DFT results

Ni3Si4Ti2 (P21/c) was studied in DFT (PBEsol), where its density of states within about 0.4 eV of the Fermi level equals 0.469 states/eV per atom.
A neutral missing ruthenium atom (next to 2 Rh and 10 Ru) in RhRu5 (R32) (24-atom simulation cell, Ru-rich chemical potentials) was studied in r2SCAN meta-GGA, where its formation energy equals 2.5 eV.
A neutral missing rubidium atom in CuRb2S4Ta (Fddd) (32-atom simulation cell) was studied in HSE06 hybrid DFT, where its computed widest gap near the Fermi level equals 3.024 eV, its computed gap between filled and empty levels equals 0.000 eV, its net spin moment of the cell equals 1 μB and its largest spin moment on one atom equals 0.139 μB.
Within r2SCAN meta-GGA, germanium on the nickel site (site 1 of 2) in La4Ni3O8 (I4/mmm) (1-in-6 replacement) is found to have a lattice constant a of 3.995 Å, a lattice constant c of 26.12 Å, a mean distance from the doped site to its 4 nearest neighbours of 2.095 Å and a change in volume per atom of 2.523 %.
Within SevenNet-l3i5 (machine-learned potential), Cr3Mn6MoV2 (I4mm) is found to have a bulk modulus of 284 GPa.
The (100) facet of Au2BaMgZn (I-4m2) (d_slab = 4.3 Å) was studied in r2SCAN meta-GGA, where its work function equals 2.8 eV.
Cs2H4Pt (P42/mnm) was studied in r2SCAN meta-GGA, where its volume equals 24 Å³ per atom.
The (100) facet of Cu2Ti (Cmcm) (d_slab = 15.7 Å) was studied in DFT (PBEsol), where its surface energy equals 2.4 J/m².
The (110) facet of Ca5Mg (P4/mmm) (d_slab = 8.4 Å) was studied in MEAM (force field), where its surface energy equals 0.5 J/m².
Within DFT (PBEsol), a neutral sulfur-on-tin antisite defect in PtS7Sn3Te (R3m) (24-atom simulation cell) is found to have a computed widest gap near the Fermi level of 0.402 eV and a computed gap between filled and empty levels of 0.402 eV.
CGaZr4 (P4/mcc) was studied in DFT (PBEsol), where its volume equals 17 Å³ per atom.
The (110) facet of As2SSc6 (C2/m) (d_slab = 7.0 Å) was studied in DFT (PBEsol), where its surface energy equals 1.5 J/m².
AuNi8PdV2 (P-4m2) was studied in vdW-DF3-opt2 (remark: doubtful: the average over energy may be far from the value at the Fermi level itself, and can even change the other way), where its density of states within about 0.4 eV of the Fermi level equals 1.056 states/eV per atom.
Within HSE06 hybrid DFT, the (11-20) facet of BeSe2TeZn2 (P3m1) (d_slab = 9.9 Å) is found to have a mean distance to the nearest neighbour of 2.341 Å, a distance between the film's outermost nuclei of 8.352 Å and a shortest distance between two atoms of 2.135 Å.
The (010) surface of K2N2F (C2/m) (3.8 Å film) was studied in BLYP, where its work function equals 0.8 eV.
A neutral Ca vacancy (site 2 of 3) in Ca5VO6 (C2/m) (36-atom cell) was studied in r2SCAN meta-GGA (remark: not the ground state), where its net spin moment of the cell equals 7 μB and its largest spin moment on one atom equals 2.409 μB.
Within HSE06 hybrid DFT, Zn substituting for Cu in CuHg2InS4 (Pmn21) (1 in 4) (remark: doubtful: it includes the strain energy of another functional's geometry) is found to have a substitution energy of 0.1 eV.
Within r2SCAN+D3(BJ), Ge2N4Sn (R3m) (remark: doubtful: it includes the strain energy of another functional's geometry) is found to have a formation energy of 0.0 eV per atom.
The (111) facet of Al2NY6 (Fm-3m) (d_slab = 11.0 Å) was studied in r2SCAN meta-GGA, where its surface energy equals 1.1 J/m².
Within r2SCAN+D3(BJ)-ATM, S2Y (P-1) is found to have a volume of 23 Å³ per atom.
AgAu2In6Ni3Pd3 (R3) was studied in r2SCAN meta-GGA, where its volume equals 18 Å³ per atom.
Within vdW-DF3-opt1, Ni3C (P6322) is found to have a density of states within about 0.4 eV of the Fermi level of 0.672 states/eV per atom.
The (001) facet of Al5Pd6 (Immm) (d_slab = 12.9 Å) was studied in v2-sregTM, where its density of states within about 0.2 eV of the Fermi level equals 0.390 states/eV per atom.
BaLa2MgSr8 (Imm2) was studied in DFT (PBEsol), where its density of states within about 0.4 eV of the Fermi level equals 1.573 states/eV per atom and its energy of mixing from BaSr4La and Sr4MgLa in the Amm2 structure equals 6.880 meV/atom.
Within r2SCAN meta-GGA, silicon on the boron site in B2GeMnO6 (R-3) (1-in-8 replacement) is found to have a net spin moment of the cell of 19 μB and a largest spin moment on one atom of 4.353 μB.
Within r2SCAN meta-GGA, AgCu3 (P4/mmm) is found to have a lattice constant a of 2.745 Å, a lattice constant c of 13.73 Å, a density of 9.578 g/cm³, a mean distance to the nearest neighbour of 2.564 Å and a shortest distance between two atoms of 2.473 Å.
Within DFT (PBEsol), MgY3Ir2 (P4/mmm) is found to have a formation energy of -0.6 eV per atom.
Within r2SCAN meta-GGA, BCNb4 (Fdd2) is found to have a mean distance from B to its 6 nearest neighbours of 2.247 Å.
The (10-10) facet of Cu5In (P-62m) (d_slab = 7.9 Å) was studied in r2SCAN meta-GGA, where its mean distance to the nearest neighbour equals 2.486 Å, its distance between the film's outermost nuclei equals 6.368 Å and its shortest distance between two atoms equals 2.406 Å.
BNi2 (I4/mcm) was studied in HSE06 hybrid DFT, where its density of states within about 0.4 eV of the Fermi level equals 0.376 states/eV per atom.
Within r2SCAN meta-GGA, the (11-20) facet of As3Ga4InN2 (R3m) (d_slab = 3.7 Å) is found to have an electron affinity of 3.6 eV.
Within r2SCAN meta-GGA, the (100) facet of Ag2Pt (P2/m) (d_slab = 13.9 Å) is found to have a mean distance to the nearest neighbour of 2.787 Å, a distance between the film's outermost nuclei of 11.97 Å and a shortest distance between two atoms of 2.707 Å.